Al$_3$As$_2$Sb (P3m1, no. 156), ε$_{biax}$ = -1.5% in the (11$\bar{2}$0) plane | DFT (PBEsol) | E$_{strain}$ 4.742 meV per atom | half-trace of the in-plane stress tensor (compression negative) -2.034 GPa
hcp aluminum (P6$_3$/mmc, no. 194), ε$_{biax}$ = +1% in the (0001) plane | PET-OMat-S (machine-learned potential) | E$_{strain}$ 1.437 meV per atom | half-trace of the in-plane stress tensor (compression negative) 1.331 GPa
SrCaCu2O4 (I4/mmm), -1% biaxial strain in the (001) plane | CHGNet 0.3.0 (machine-learned potential) | E$_{strain}$ 2.487 meV per atom | half-trace of the in-plane stress tensor (compression negative) -3.089 GPa
Ba$_2$O$_6$SnTi (P4/mmm, no. 123), +3% (001) biaxial strain, out-of-plane dimension fixed | rigid-ion Morse (force field) | E$_{strain}$ 24.19 meV per atom | half-trace of the in-plane stress tensor (compression negative) 8.854 GPa
Al$_4$MgO$_8$Zn (F$\bar{4}$3m, no. 216), -1% [001] uniaxial strain | DFT (PBE) | E$_{strain}$ 0.534 meV per atom | σ (uniaxial, tension positive) -1.614 GPa
SrScCu10 (P6/mmm), -3% uniaxial strain along [0001] | PET-OMat-S (machine-learned potential) | E$_{strain}$ 5.317 meV per atom | σ (uniaxial, tension positive) -3.771 GPa
Hf$_5$N$_6$Zr (P$\bar{6}$2m, no. 189), ε = +2.25% along [0001], all other strain components zero | CHGNet 0.3.0 (machine-learned potential) | E$_{strain}$ 6.582 meV per atom | σ (uniaxial, tension positive) 7.809 GPa
MoTaW (Fmm2, no. 42), ε$_{biax}$ = +1.5% in the (001) plane | MACE-MPA-0 (machine-learned potential) | E$_{strain}$ 10.03 meV per atom | half-trace of the in-plane stress tensor (compression negative) 6.185 GPa
GaInO$_3$ (Cm, no. 8), ε$_{biax}$ = +2.4% in the (001) plane | DFT (PBEsol) | E$_{strain}$ 6.901 meV per atom | half-trace of the in-plane stress tensor (compression negative) 4.080 GPa
ordered GeS$_{0.25}$Se$_{0.75}$ (Pm, no. 6), ε$_{biax}$ = -1% in the (001) plane | rev-vdW-DF2 | E$_{strain}$ 1.570 meV per atom | half-trace of the in-plane stress tensor (compression negative) -1.039 GPa
ordered Ge$_{0.5}$Si$_{0.5}$O$_2$ (Cmmm, no. 65), strained +3% in shear between [001] and [010] | PET-OMAD-S (machine-learned potential) | E$_{strain}$ 3.819 meV per atom | tangential stress 4.706 GPa
B-Ta2O5 (C2/c), +6.75% shear strain between [001] and [010] | DFT (PBEsol) | E$_{strain}$ 22.89 meV per atom | tangential stress 8.848 GPa
N$_8$Si$_5$Zr (I$\bar{4}$, no. 82), ε$_{biax}$ = -1.5% in the (001) plane | PET-OMAD-S (machine-learned potential) | E$_{strain}$ 4.405 meV per atom | half-trace of the in-plane stress tensor (compression negative) -4.463 GPa
MgSnCSe (R3m), -2.4% uniaxial strain along [11-20] | MACE-MPA-0 (machine-learned potential) | E$_{strain}$ 3.611 meV per atom | σ (uniaxial, tension positive) -2.296 GPa
AlGa$_2$InO$_6$ (R3, no. 146), +1% [0001] uniaxial strain | SevenNet-0 (machine-learned potential) | E$_{strain}$ 0.730 meV per atom | σ (uniaxial, tension positive) 2.252 GPa
LiNaNbO$_6$Ta (R3, no. 146), +3% (11$\bar{2}$0) biaxial strain, out-of-plane dimension fixed | DFT (PBE) | E$_{strain}$ 12.05 meV per atom | half-trace of the in-plane stress tensor (compression negative) 5.310 GPa
ordered Cd$_{0.5}$Hg$_{0.5}$Br$_2$ (P$\bar{4}$m2, no. 115), ε$_{biax}$ = +0.75% in the (001) plane | PBE+D3 | E$_{strain}$ 0.224 meV per atom | half-trace of the in-plane stress tensor (compression negative) 0.141 GPa
CoFe$_4$Ni$_2$Pd (Amm2, no. 38), ε$_{biax}$ = +4.5% in the (001) plane | EAM (force field) (remark: doubtful: this method may have relaxed the cell to another structure than the given one) | E$_{strain}$ 11.12 meV per atom | half-trace of the in-plane stress tensor (compression negative) 5.157 GPa
VCrCl6, sheet, +0.5% uniaxial strain in its plane, at right angles to a shortest lattice vector | DFT (PBE) (remark: doubtful: the cells may differ in a second way, such as a distortion that only some of them made, so their differences needn't come from the stated change) | E$_{strain}$ -3.881 meV per atom | uniaxial stress (tension positive) 0.250 N/m
ordered Sc$_{0.5}$Ga$_{0.5}$N (R$\bar{3}$m, no. 166), ε$_{biax}$ = -0.5% in the (0001) plane | DFT-LDA | E$_{strain}$ 0.856 meV per atom | half-trace of the in-plane stress tensor (compression negative) -2.748 GPa
AgAlCu (P3m1, no. 156), +2.4% [0001] uniaxial strain | DFT (PBEsol) (remark: doubtful) | E$_{strain}$ 3.941 meV per atom
HfO$_8$TiZr$_2$ (I$\bar{4}$2m, no. 121), ε$_{biax}$ = -3% in the (110) plane | MACE-MPA-0 (machine-learned potential) | E$_{strain}$ 7.365 meV per atom | half-trace of the in-plane stress tensor (compression negative) -4.622 GPa
Cd2SSe (R3m), +1.8% shear strain between [11-20] and [0001] | SevenNet-l3i5 (machine-learned potential) | E$_{strain}$ 0.378 meV per atom | tangential stress 0.240 GPa
SiGe (P21/m), -2% biaxial strain in the (001) plane | DFT (PBEsol) | E$_{strain}$ 10.06 meV per atom | half-trace of the in-plane stress tensor (compression negative) -3.856 GPa
Al$_2$Ba$_3$Si$_2$ (Immm, no. 71), ε$_{biax}$ = +3% in the (100) plane | PET-OMAD-S (machine-learned potential) | E$_{strain}$ 11.79 meV per atom | half-trace of the in-plane stress tensor (compression negative) 1.919 GPa
GaInO$_6$Sc$_2$ (R3, no. 146), +1.5% [1$\bar{1}$00] uniaxial strain | DFT (PBEsol) | E$_{strain}$ 1.598 meV per atom | σ (uniaxial, tension positive) 2.998 GPa
Pb2SnS2Se (Imm2), +2% uniaxial strain along [100] | DFT (PBEsol) | E$_{strain}$ 1.852 meV per atom | σ (uniaxial, tension positive) 1.219 GPa
ordered GaP$_{0.5}$As$_{0.5}$ (P3m1, no. 156), ε$_{biax}$ = +1.5% in the (0001) plane | PET-OMAD-S (machine-learned potential) | E$_{strain}$ 4.844 meV per atom | half-trace of the in-plane stress tensor (compression negative) 2.352 GPa
ordered Ta$_{0.5}$Nb$_{0.5}$C (P$\bar{6}$m2, no. 187), +1% [11$\bar{2}$0] uniaxial strain | DFT (PBEsol) (remark: doubtful) | E$_{strain}$ -0.688 meV per atom
CdS$_6$Zn$_5$ (R3m, no. 160), +1% [0001] uniaxial strain | MACE-MPA-0 (machine-learned potential) | E$_{strain}$ 0.712 meV per atom | σ (uniaxial, tension positive) 1.082 GPa
Co$_4$NiSi$_{10}$ (Immm, no. 71), ε$_{biax}$ = +1.6% in the (001) plane | GFN1-xTB (tight binding) | E$_{strain}$ 4.127 meV per atom | half-trace of the in-plane stress tensor (compression negative) 2.632 GPa
O$_6$Si$_2$Ti (C222, no. 21), +3% (001) biaxial strain, out-of-plane dimension fixed | PET-OMat-S+D3(BJ) (machine-learned potential) | E$_{strain}$ 19.52 meV per atom | half-trace of the in-plane stress tensor (compression negative) 6.368 GPa